compound & case & theory & remark & lowest eigenvalue of the elastic dipole tensor (positive for lattice expansion) [eV] & median of the three elastic dipole tensor eigenvalues (positive when the crystal tends to expand) [eV] & P_1 (elastic dipole principal values ordered P_1 ≥ P_2 ≥ P_3, positive for dilatation of the crystal) [eV] \\
\hline
α-Ti & substitutional Cd (Cd_Ti) & r2SCAN meta-GGA & the same calculation in PBEsol missed its lab check & 0.9 & 0.9 & 3.6 \\